Relaxed structures from a DFT study of SiHCl3 adsorbed on Ni/Si-terminated NiSi(111) precovered with 1.9 (Cp) per nm²

They can include metastable forms and reference structures, such as a clean host or a free molecule. Learned potentials proposed many of the starting structures, and made any amorphous part.

A slab (C15Cl3H16Ni56Si65), relaxed in rev-vdW-DF2 with the first 68 atoms held:
155
Lattice="12.7812 0 0 -2.3901 12.0786 0 0 0 27.5" pbc="T T F"
Si 12.391 1.375 6
Si 5.402 4.395 6
Si 11.195 7.415 6
Si 4.207 10.434 6
Ni 7.761 0.351 6.214
Ni 0.773 3.371 6.214
Ni 6.566 6.391 6.214
Ni -0.422 9.41 6.214
Si 2.795 2.331 6.349
Si 8.588 5.351 6.349
Si 1.6 8.37 6.349
Si 7.393 11.39 6.349
Si 8.068 2.721 6.425
Si 1.08 5.741 6.425
Si 6.873 8.76 6.425
Si -0.115 11.78 6.425
Ni 10.09 1.681 6.56
Ni 3.102 4.701 6.56
Ni 8.895 7.721 6.56
Ni 1.907 10.74 6.56
Si 5.46 0.657 6.774
Si 11.253 3.677 6.774
Si 4.265 6.697 6.774
Si 10.058 9.716 6.774
Ni 4.741 2.824 7.511
Ni 10.534 5.844 7.511
Ni 3.546 8.863 7.511
Ni 9.339 11.883 7.511
Ni 1.213 1.257 7.78
Ni 7.007 4.277 7.78
Ni 0.018 7.296 7.78
Ni 5.811 10.316 7.78
Si 7.483 0.404 8.517
Si 0.494 3.424 8.517
Si 6.288 6.443 8.517
Si -0.701 9.463 8.517
Ni 8.646 2.4 8.731
Ni 1.658 5.42 8.731
Ni 7.451 8.439 8.731
Ni 0.463 11.459 8.731
Si 10.668 1.36 8.866
Si 3.16 1.75 8.942
Si 3.68 4.379 8.866
Si 8.953 4.77 8.942
Si 9.473 7.399 8.866
Si 1.965 7.789 8.942
Si 2.485 10.419 8.866
Si 7.758 10.809 8.942
Ni 5.182 0.71 9.077
Ni 10.975 3.73 9.077
Ni 3.987 6.749 9.077
Ni 9.78 9.769 9.077
Si 6.345 2.706 9.291
Si -0.643 5.725 9.291
Si 5.15 8.745 9.291
Si -1.838 11.765 9.291
Ni -0.167 1.853 10.028
Ni 5.627 4.873 10.028
Ni -1.362 7.892 10.028
Ni 4.432 10.912 10.028
Ni 9.087 0.286 10.296
Ni 2.099 3.305 10.296
Ni 7.892 6.325 10.296
Ni 0.903 9.345 10.296
Si 8.368 2.453 11.033
Si 1.38 5.472 11.033
Si 7.173 8.492 11.033
Si 0.185 11.512 11.033
Ni 3.738 1.431 11.234
Ni 9.542 4.472 11.27
Ni 2.537 7.492 11.267
Ni 8.329 10.507 11.251
Si 5.754 0.386 11.378
Si 11.563 3.387 11.403
Si 4.525 6.397 11.419
Si 9.832 6.841 11.41
Si 10.345 9.459 11.391
Si 2.867 9.821 11.411
Si 11.051 0.765 11.494
Si 4.048 3.772 11.473
Ni 6.086 2.723 11.566
Ni -0.937 5.749 11.551
Ni 4.887 8.751 11.565
Ni -2.092 11.801 11.603
Si 7.259 4.729 11.731
Si 1.449 1.737 11.772
Si 0.267 7.738 11.848
Si 6.059 10.781 11.817
Ni 0.711 3.913 12.542
Ni 7.652 0.888 12.617
Ni 6.432 6.916 12.596
Ni -0.528 9.928 12.615
Ni 9.967 2.376 12.802
Ni 2.957 5.314 12.845
Ni 8.715 8.377 12.799
Ni 1.75 11.364 12.761
Si 3.421 1.303 13.642
Ni 10.276 6.433 13.601
Ni 3.414 9.422 13.61
Si 8.044 10.472 13.641
Ni 11.634 0.433 13.735
Ni 4.638 3.349 13.69
Si 9.151 4.388 13.654
Si 2.234 7.386 13.664
Ni 6.862 4.677 13.883
Si -0.542 5.356 13.905
Si 10.637 8.747 13.925
Si 3.631 11.776 13.929
Ni 1.087 1.727 13.958
Si 11.898 2.838 14.025
Si 4.84 5.69 14.049
Si 5.59 8.561 13.991
Ni 5.711 10.79 14.039
Si 6.787 2.472 14.084
Ni -0.11 7.619 14.092
Si -1.342 11.583 14.096
Si 9.394 0.711 14.203
Si 2.417 3.53 14.177
Si 8.079 6.688 14.23
Si 1.202 9.683 14.184
C 5.9 7.718 15.725
C 10.826 9.375 15.741
C 6.224 0.314 15.752
C 7.165 1.554 15.776
C 4.973 6.478 15.835
C -0.995 10.598 15.762
C 8.613 0.986 15.934
C 0.44 9.995 15.916
C 7.336 7.155 15.964
H 3.976 6.707 16.241
C -1.116 8.211 16.203
C 4.707 11.237 16.166
H 5.29 0.432 16.319
C 0.208 8.553 16.295
H 9.882 9.527 16.284
C 6.025 11.607 16.266
H 4.303 10.263 16.445
H 11.245 7.25 16.502
H 7.994 7.871 16.483
H 5.662 8.445 16.524
H 9.239 1.544 16.645
H 6.924 2.227 16.616
C 5.785 5.503 16.639
H 1.081 10.557 16.613
H 6.828 10.968 16.637
H -1.216 11.264 16.616
C 7.079 5.878 16.716
H 0.995 7.907 16.686
H 0.613 2.17 16.932
H 5.37 4.575 17.037
H 7.874 5.301 17.192
Cl 1.465 4.937 17.278
Cl 3.404 2.243 17.756
Si 1.48 2.956 17.831
Cl 0.81 2.827 19.765

A slab (C15Cl3H16Ni56Si65), relaxed in rev-vdW-DF2 with the first 68 atoms held:
155
Lattice="12.7812 0 0 -2.3901 12.0786 0 0 0 27.5" pbc="T T F"
Si 12.391 1.375 6
Si 5.402 4.395 6
Si 11.195 7.415 6
Si 4.207 10.434 6
Ni 7.761 0.351 6.214
Ni 0.773 3.371 6.214
Ni 6.566 6.391 6.214
Ni -0.422 9.41 6.214
Si 2.795 2.331 6.349
Si 8.588 5.351 6.349
Si 1.6 8.37 6.349
Si 7.393 11.39 6.349
Si 8.068 2.721 6.425
Si 1.08 5.741 6.425
Si 6.873 8.76 6.425
Si -0.115 11.78 6.425
Ni 10.09 1.681 6.56
Ni 3.102 4.701 6.56
Ni 8.895 7.721 6.56
Ni 1.907 10.74 6.56
Si 5.46 0.657 6.774
Si 11.253 3.677 6.774
Si 4.265 6.697 6.774
Si 10.058 9.716 6.774
Ni 4.741 2.824 7.511
Ni 10.534 5.844 7.511
Ni 3.546 8.863 7.511
Ni 9.339 11.883 7.511
Ni 1.213 1.257 7.78
Ni 7.007 4.277 7.78
Ni 0.018 7.296 7.78
Ni 5.811 10.316 7.78
Si 7.483 0.404 8.517
Si 0.494 3.424 8.517
Si 6.288 6.443 8.517
Si -0.701 9.463 8.517
Ni 8.646 2.4 8.731
Ni 1.658 5.42 8.731
Ni 7.451 8.439 8.731
Ni 0.463 11.459 8.731
Si 10.668 1.36 8.866
Si 3.16 1.75 8.942
Si 3.68 4.379 8.866
Si 8.953 4.77 8.942
Si 9.473 7.399 8.866
Si 1.965 7.789 8.942
Si 2.485 10.419 8.866
Si 7.758 10.809 8.942
Ni 5.182 0.71 9.077
Ni 10.975 3.73 9.077
Ni 3.987 6.749 9.077
Ni 9.78 9.769 9.077
Si 6.345 2.706 9.291
Si -0.643 5.725 9.291
Si 5.15 8.745 9.291
Si -1.838 11.765 9.291
Ni -0.167 1.853 10.028
Ni 5.627 4.873 10.028
Ni -1.362 7.892 10.028
Ni 4.432 10.912 10.028
Ni 9.087 0.286 10.296
Ni 2.099 3.305 10.296
Ni 7.892 6.325 10.296
Ni 0.903 9.345 10.296
Si 8.368 2.453 11.033
Si 1.38 5.472 11.033
Si 7.173 8.492 11.033
Si 0.185 11.512 11.033
Ni 3.742 1.429 11.231
Ni 8.332 10.513 11.248
Ni 9.524 4.472 11.275
Ni 2.54 7.495 11.263
Si 5.756 0.38 11.381
Si 11.557 3.392 11.4
Si 4.053 3.769 11.449
Si 4.537 6.413 11.388
Si 9.836 6.843 11.395
Si 10.362 9.474 11.377
Si 2.87 9.819 11.42
Si 11.052 0.77 11.494
Ni -0.935 5.748 11.549
Ni 6.085 2.715 11.56
Ni 4.892 8.759 11.566
Ni -2.09 11.808 11.604
Si 1.455 1.738 11.773
Si 7.234 4.74 11.821
Si 0.267 7.74 11.845
Si 6.064 10.781 11.821
Ni 0.71 3.91 12.54
Ni 7.66 0.888 12.615
Ni 6.44 6.926 12.613
Ni -0.519 9.934 12.617
Ni 9.966 2.383 12.803
Ni 2.947 5.301 12.813
Ni 8.742 8.414 12.765
Ni 1.755 11.362 12.766
Si 3.429 1.307 13.638
Si 9.18 4.411 13.65
Ni 10.304 6.451 13.583
Ni 3.43 9.408 13.627
Si 8.056 10.482 13.643
Ni 11.638 0.443 13.737
Ni 4.646 3.362 13.658
Si 2.236 7.38 13.66
Si -0.528 5.359 13.907
Si 4.826 5.74 13.935
Si 10.653 8.762 13.922
Si 3.645 11.767 13.925
Ni 1.092 1.73 13.959
Si 11.901 2.843 14.026
Ni 5.723 10.775 14.049
Si 6.81 2.493 14.059
Ni 6.892 4.732 14.069
Ni -0.1 7.623 14.088
Si 5.595 8.542 14.054
Si -1.338 11.587 14.097
Si 9.399 0.711 14.2
Si 2.424 3.533 14.174
Si 8.144 6.775 14.193
Si 1.211 9.684 14.19
C 6.229 0.323 15.741
C 10.832 9.379 15.743
C 7.165 1.567 15.759
C 5.017 6.368 15.752
C 5.941 7.619 15.765
C -0.99 10.604 15.766
C 8.614 1.004 15.927
C 7.393 7.064 15.931
C 0.445 10.002 15.921
C 5.894 5.227 16.197
C -1.109 8.217 16.21
C 4.713 11.254 16.179
H 5.291 0.446 16.301
C 7.208 5.61 16.291
H 4.072 6.481 16.304
C 0.213 8.561 16.305
H 9.885 9.531 16.281
C 6.028 11.63 16.281
H 5.493 4.258 16.496
H 11.253 7.254 16.503
H 4.312 10.281 16.464
H 9.24 1.573 16.63
H 6.921 2.235 16.605
H 8.015 7.639 16.634
H 5.695 8.289 16.607
H 1.087 10.566 16.614
H -1.212 11.268 16.62
H 8.017 4.983 16.669
H 1.002 7.914 16.693
H 6.833 10.997 16.658
H 0.748 2.127 16.892
Cl 1.443 4.929 17.324
Cl 3.518 2.332 17.775
Si 1.555 2.938 17.826
Cl 0.861 2.722 19.745

A slab (C15Cl3H16Ni56Si65), relaxed in rev-vdW-DF2 with the first 68 atoms held:
155
Lattice="12.7812 0 0 -2.3901 12.0786 0 0 0 27.5" pbc="T T F"
Si 12.391 1.375 6
Si 5.402 4.395 6
Si 11.195 7.415 6
Si 4.207 10.434 6
Ni 7.761 0.351 6.214
Ni 0.773 3.371 6.214
Ni 6.566 6.391 6.214
Ni -0.422 9.41 6.214
Si 2.795 2.331 6.349
Si 8.588 5.351 6.349
Si 1.6 8.37 6.349
Si 7.393 11.39 6.349
Si 8.068 2.721 6.425
Si 1.08 5.741 6.425
Si 6.873 8.76 6.425
Si -0.115 11.78 6.425
Ni 10.09 1.681 6.56
Ni 3.102 4.701 6.56
Ni 8.895 7.721 6.56
Ni 1.907 10.74 6.56
Si 5.46 0.657 6.774
Si 11.253 3.677 6.774
Si 4.265 6.697 6.774
Si 10.058 9.716 6.774
Ni 4.741 2.824 7.511
Ni 10.534 5.844 7.511
Ni 3.546 8.863 7.511
Ni 9.339 11.883 7.511
Ni 1.213 1.257 7.78
Ni 7.007 4.277 7.78
Ni 0.018 7.296 7.78
Ni 5.811 10.316 7.78
Si 7.483 0.404 8.517
Si 0.494 3.424 8.517
Si 6.288 6.443 8.517
Si -0.701 9.463 8.517
Ni 8.646 2.4 8.731
Ni 1.658 5.42 8.731
Ni 7.451 8.439 8.731
Ni 0.463 11.459 8.731
Si 10.668 1.36 8.866
Si 3.16 1.75 8.942
Si 3.68 4.379 8.866
Si 8.953 4.77 8.942
Si 9.473 7.399 8.866
Si 1.965 7.789 8.942
Si 2.485 10.419 8.866
Si 7.758 10.809 8.942
Ni 5.182 0.71 9.077
Ni 10.975 3.73 9.077
Ni 3.987 6.749 9.077
Ni 9.78 9.769 9.077
Si 6.345 2.706 9.291
Si -0.643 5.725 9.291
Si 5.15 8.745 9.291
Si -1.838 11.765 9.291
Ni -0.167 1.853 10.028
Ni 5.627 4.873 10.028
Ni -1.362 7.892 10.028
Ni 4.432 10.912 10.028
Ni 9.087 0.286 10.296
Ni 2.099 3.305 10.296
Ni 7.892 6.325 10.296
Ni 0.903 9.345 10.296
Si 8.368 2.453 11.033
Si 1.38 5.472 11.033
Si 7.173 8.492 11.033
Si 0.185 11.512 11.033
Ni 3.742 1.43 11.231
Ni 8.332 10.513 11.248
Ni 9.523 4.472 11.275
Ni 2.539 7.495 11.264
Si 5.755 0.38 11.381
Si 11.556 3.392 11.4
Si 4.053 3.769 11.449
Si 4.536 6.413 11.388
Si 9.835 6.843 11.395
Si 10.362 9.474 11.377
Si 2.87 9.819 11.42
Si 11.051 0.77 11.494
Ni -0.935 5.748 11.549
Ni 6.085 2.715 11.56
Ni 4.892 8.759 11.566
Ni -2.09 11.808 11.604
Si 1.454 1.738 11.772
Si 7.234 4.741 11.82
Si 0.267 7.74 11.844
Si 6.064 10.781 11.821
Ni 0.709 3.911 12.54
Ni 7.66 0.888 12.615
Ni 6.44 6.927 12.614
Ni -0.519 9.934 12.617
Ni 9.965 2.383 12.803
Ni 2.946 5.301 12.813
Ni 8.742 8.414 12.766
Ni 1.755 11.362 12.766
Si 3.428 1.307 13.638
Ni 10.303 6.452 13.584
Ni 3.429 9.408 13.627
Si 8.056 10.482 13.643
Ni 11.637 0.443 13.737
Ni 4.645 3.361 13.657
Si 9.179 4.412 13.65
Si 2.235 7.38 13.66
Si -0.528 5.36 13.907
Si 4.825 5.74 13.935
Si 10.652 8.762 13.923
Si 3.644 11.767 13.925
Ni 1.091 1.731 13.958
Si 11.9 2.843 14.026
Ni 5.722 10.775 14.049
Si 6.809 2.493 14.058
Ni 6.89 4.731 14.068
Ni -0.1 7.624 14.087
Si 5.595 8.542 14.055
Si -1.339 11.588 14.096
Si 9.398 0.71 14.2
Si 2.422 3.533 14.175
Si 8.143 6.774 14.194
Si 1.211 9.684 14.19
C 6.227 0.324 15.741
C 10.832 9.381 15.744
C 7.164 1.567 15.759
C 5.014 6.369 15.752
C 5.939 7.618 15.765
C -0.991 10.607 15.765
C 8.612 1.004 15.927
C 7.391 7.062 15.932
C 0.444 10.005 15.921
C 5.89 5.227 16.198
C -1.109 8.221 16.214
C 4.711 11.255 16.18
H 5.288 0.448 16.3
C 7.204 5.608 16.293
H 4.069 6.482 16.302
C 0.212 8.566 16.309
H 9.884 9.534 16.281
C 6.026 11.63 16.282
H 5.488 4.258 16.497
H 11.254 7.258 16.507
H 4.31 10.282 16.464
H 9.238 1.573 16.631
H 6.921 2.236 16.604
H 8.013 7.637 16.635
H 5.693 8.289 16.607
H 1.085 10.572 16.613
H -1.214 11.272 16.619
H 8.013 4.981 16.671
H 1.002 7.92 16.697
H 6.831 10.997 16.659
H 0.644 2.181 16.904
Cl 1.443 4.957 17.311
Cl 3.425 2.29 17.765
Si 1.487 2.967 17.826
Cl 0.801 2.789 19.752

A slab (C15Cl3H16Ni56Si65), relaxed in rev-vdW-DF2 with the first 68 atoms held:
155
Lattice="12.7812 0 0 -2.3901 12.0786 0 0 0 27.5" pbc="T T F"
Si 12.391 1.375 6
Si 5.402 4.395 6
Si 11.195 7.415 6
Si 4.207 10.434 6
Ni 7.761 0.351 6.214
Ni 0.773 3.371 6.214
Ni 6.566 6.391 6.214
Ni -0.422 9.41 6.214
Si 2.795 2.331 6.349
Si 8.588 5.351 6.349
Si 1.6 8.37 6.349
Si 7.393 11.39 6.349
Si 8.068 2.721 6.425
Si 1.08 5.741 6.425
Si 6.873 8.76 6.425
Si -0.115 11.78 6.425
Ni 10.09 1.681 6.56
Ni 3.102 4.701 6.56
Ni 8.895 7.721 6.56
Ni 1.907 10.74 6.56
Si 5.46 0.657 6.774
Si 11.253 3.677 6.774
Si 4.265 6.697 6.774
Si 10.058 9.716 6.774
Ni 4.741 2.824 7.511
Ni 10.534 5.844 7.511
Ni 3.546 8.863 7.511
Ni 9.339 11.883 7.511
Ni 1.213 1.257 7.78
Ni 7.007 4.277 7.78
Ni 0.018 7.296 7.78
Ni 5.811 10.316 7.78
Si 7.483 0.404 8.517
Si 0.494 3.424 8.517
Si 6.288 6.443 8.517
Si -0.701 9.463 8.517
Ni 8.646 2.4 8.731
Ni 1.658 5.42 8.731
Ni 7.451 8.439 8.731
Ni 0.463 11.459 8.731
Si 10.668 1.36 8.866
Si 3.16 1.75 8.942
Si 3.68 4.379 8.866
Si 8.953 4.77 8.942
Si 9.473 7.399 8.866
Si 1.965 7.789 8.942
Si 2.485 10.419 8.866
Si 7.758 10.809 8.942
Ni 5.182 0.71 9.077
Ni 10.975 3.73 9.077
Ni 3.987 6.749 9.077
Ni 9.78 9.769 9.077
Si 6.345 2.706 9.291
Si -0.643 5.725 9.291
Si 5.15 8.745 9.291
Si -1.838 11.765 9.291
Ni -0.167 1.853 10.028
Ni 5.627 4.873 10.028
Ni -1.362 7.892 10.028
Ni 4.432 10.912 10.028
Ni 9.087 0.286 10.296
Ni 2.099 3.305 10.296
Ni 7.892 6.325 10.296
Ni 0.903 9.345 10.296
Si 8.368 2.453 11.033
Si 1.38 5.472 11.033
Si 7.173 8.492 11.033
Si 0.185 11.512 11.033
Ni 3.742 1.429 11.231
Ni 8.332 10.513 11.248
Ni 9.524 4.472 11.275
Ni 2.539 7.495 11.264
Si 5.756 0.38 11.381
Si 11.557 3.392 11.4
Si 4.053 3.769 11.449
Si 4.536 6.413 11.388
Si 9.835 6.843 11.395
Si 10.362 9.474 11.377
Si 2.87 9.819 11.42
Si 11.051 0.77 11.494
Ni -0.935 5.748 11.549
Ni 6.085 2.715 11.56
Ni 4.892 8.759 11.566
Ni -2.09 11.808 11.604
Si 1.455 1.738 11.772
Si 7.234 4.74 11.821
Si 0.267 7.74 11.844
Si 6.064 10.781 11.821
Ni 0.71 3.911 12.54
Ni 7.66 0.889 12.615
Ni 6.44 6.927 12.613
Ni -0.519 9.935 12.617
Ni 9.966 2.383 12.803
Ni 2.947 5.302 12.813
Ni 8.742 8.414 12.765
Ni 1.755 11.362 12.766
Si 3.429 1.307 13.638
Ni 10.304 6.452 13.583
Ni 3.429 9.409 13.627
Si 8.056 10.482 13.643
Ni 11.638 0.443 13.737
Ni 4.646 3.362 13.658
Si 9.18 4.412 13.65
Si 2.236 7.38 13.66
Si -0.528 5.36 13.907
Si 4.826 5.741 13.935
Si 10.653 8.763 13.922
Si 3.644 11.767 13.925
Ni 1.091 1.73 13.958
Si 11.901 2.843 14.026
Ni 5.722 10.776 14.049
Si 6.81 2.493 14.058
Ni 6.891 4.732 14.069
Ni -0.1 7.624 14.088
Si 5.595 8.543 14.054
Si -1.339 11.587 14.097
Si 9.399 0.711 14.2
Si 2.423 3.533 14.174
Si 8.143 6.775 14.194
Si 1.211 9.684 14.19
C 6.228 0.324 15.741
C 10.832 9.38 15.743
C 7.164 1.568 15.759
C 5.016 6.369 15.752
C 5.94 7.62 15.765
C -0.991 10.606 15.765
C 8.613 1.004 15.928
C 7.393 7.064 15.931
C 0.445 10.004 15.921
C 5.893 5.228 16.198
C -1.109 8.219 16.211
C 4.712 11.255 16.18
H 5.289 0.448 16.301
C 7.206 5.611 16.292
H 4.071 6.482 16.304
C 0.213 8.564 16.306
H 9.885 9.532 16.281
C 6.027 11.631 16.282
H 5.492 4.26 16.497
H 11.253 7.256 16.505
H 4.311 10.282 16.464
H 9.239 1.574 16.631
H 6.921 2.236 16.605
H 8.014 7.64 16.633
H 5.695 8.29 16.607
H 1.086 10.569 16.614
H -1.213 11.27 16.619
H 8.016 4.984 16.671
H 1.002 7.918 16.695
H 6.832 10.997 16.658
H 0.716 2.167 16.901
Cl 1.441 4.966 17.295
Cl 3.491 2.354 17.773
Si 1.535 2.981 17.822
Cl 0.845 2.797 19.746

A slab (C15Cl3H16Ni56Si65), relaxed in rev-vdW-DF2 with the first 68 atoms held:
155
Lattice="12.7812 0 0 -2.3901 12.0786 0 0 0 27.5" pbc="T T F"
Si 12.391 1.375 6
Si 5.402 4.395 6
Si 11.195 7.415 6
Si 4.207 10.434 6
Ni 7.761 0.351 6.214
Ni 0.773 3.371 6.214
Ni 6.566 6.391 6.214
Ni -0.422 9.41 6.214
Si 2.795 2.331 6.349
Si 8.588 5.351 6.349
Si 1.6 8.37 6.349
Si 7.393 11.39 6.349
Si 8.068 2.721 6.425
Si 1.08 5.741 6.425
Si 6.873 8.76 6.425
Si -0.115 11.78 6.425
Ni 10.09 1.681 6.56
Ni 3.102 4.701 6.56
Ni 8.895 7.721 6.56
Ni 1.907 10.74 6.56
Si 5.46 0.657 6.774
Si 11.253 3.677 6.774
Si 4.265 6.697 6.774
Si 10.058 9.716 6.774
Ni 4.741 2.824 7.511
Ni 10.534 5.844 7.511
Ni 3.546 8.863 7.511
Ni 9.339 11.883 7.511
Ni 1.213 1.257 7.78
Ni 7.007 4.277 7.78
Ni 0.018 7.296 7.78
Ni 5.811 10.316 7.78
Si 7.483 0.404 8.517
Si 0.494 3.424 8.517
Si 6.288 6.443 8.517
Si -0.701 9.463 8.517
Ni 8.646 2.4 8.731
Ni 1.658 5.42 8.731
Ni 7.451 8.439 8.731
Ni 0.463 11.459 8.731
Si 10.668 1.36 8.866
Si 3.16 1.75 8.942
Si 3.68 4.379 8.866
Si 8.953 4.77 8.942
Si 9.473 7.399 8.866
Si 1.965 7.789 8.942
Si 2.485 10.419 8.866
Si 7.758 10.809 8.942
Ni 5.182 0.71 9.077
Ni 10.975 3.73 9.077
Ni 3.987 6.749 9.077
Ni 9.78 9.769 9.077
Si 6.345 2.706 9.291
Si -0.643 5.725 9.291
Si 5.15 8.745 9.291
Si -1.838 11.765 9.291
Ni -0.167 1.853 10.028
Ni 5.627 4.873 10.028
Ni -1.362 7.892 10.028
Ni 4.432 10.912 10.028
Ni 9.087 0.286 10.296
Ni 2.099 3.305 10.296
Ni 7.892 6.325 10.296
Ni 0.903 9.345 10.296
Si 8.368 2.453 11.033
Si 1.38 5.472 11.033
Si 7.173 8.492 11.033
Si 0.185 11.512 11.033
Ni 2.543 7.471 11.235
Ni 3.731 1.453 11.267
Ni 9.524 4.467 11.251
Ni 8.348 10.511 11.269
Si 5.719 0.358 11.42
Si 11.026 0.802 11.408
Si 11.54 3.42 11.39
Si 4.062 3.782 11.411
Si 4.561 6.425 11.378
Si 10.371 9.426 11.408
Si 9.856 6.804 11.492
Si 2.853 9.812 11.477
Ni -2.134 11.788 11.546
Ni 6.081 2.712 11.566
Ni -0.897 5.761 11.601
Ni 4.892 8.762 11.567
Si 6.066 10.768 11.73
Si 7.254 4.742 11.817
Si 0.252 7.777 11.769
Si 1.461 1.699 11.851
Ni 7.627 0.877 12.596
Ni 0.668 3.888 12.613
Ni 6.459 6.928 12.616
Ni -0.481 9.955 12.551
Ni 9.91 2.337 12.799
Ni 2.947 5.326 12.761
Ni 8.771 8.414 12.801
Ni 1.762 11.356 12.851
Ni 11.469 0.398 13.599
Ni 4.609 3.387 13.611
Si 9.237 4.431 13.64
Si 2.225 7.34 13.643
Si 3.429 1.351 13.666
Ni 10.44 6.469 13.73
Ni 3.45 9.386 13.693
Si 7.963 10.429 13.656
Si 11.831 2.713 13.924
Si 4.828 5.742 13.931
Ni 5.672 10.718 13.882
Si -1.743 11.403 13.888
Si 6.784 2.522 13.992
Ni 6.905 4.751 14.04
Ni -0.107 7.765 13.951
Si 10.699 8.868 14.027
Ni 1.084 1.585 14.099
Si -0.146 5.544 14.09
Si 5.606 8.514 14.083
Si 3.65 11.728 14.05
Si 9.274 0.65 14.232
Si 2.397 3.647 14.185
Si 8.203 6.748 14.202
Si 1.235 9.564 14.18
C 7.095 1.68 15.726
C 12.018 3.346 15.737
C 6.17 0.438 15.837
C 0.199 4.567 15.759
C 5.034 6.362 15.754
C 5.981 7.598 15.776
C 1.632 3.961 15.915
C 7.426 7.026 15.934
C 8.532 1.12 15.965
H -0.18 10.729 16.014
H 5.172 0.666 16.241
C 0.073 2.179 16.197
C 5.904 5.204 16.169
C 1.398 2.518 16.29
H 11.074 3.499 16.281
C 7.223 5.57 16.268
H 4.102 6.488 16.324
H 5.497 4.231 16.448
H 12.429 1.222 16.502
H 9.189 1.839 16.482
H 6.855 2.407 16.525
H 2.273 4.519 16.615
H 8.024 4.928 16.639
H -0.024 5.238 16.607
H 8.057 7.583 16.643
H 5.743 8.274 16.615
C 4.593 11.547 16.646
H 2.183 1.874 16.691
C 5.886 11.925 16.723
H 4.18 10.62 17.048
H 6.683 11.35 17.202
Si -0.438 10.455 17.449
Cl 10.346 10.686 17.875
Cl 0.131 8.557 17.955
Cl 0.649 11.796 18.567
